compound  space group  case  functional  result
GeS2  I-42d, no. 122  substitutional Re on the Ge site, 1-in-10 replacement  HSE  theoretical energy of the lowest unoccupied state relative to the highest occupied state 1.597 eV; total magnetic moment per cell 1 μB; maximum atom-resolved spin moment 0.692 μB
Pb4S7SeSn4  Pm, no. 6  substitutional Ga on the Sn site (site 1 of 4), 1-in-8 replacement  HSE  theoretical energy of the lowest unoccupied state relative to the highest occupied state 0.000 eV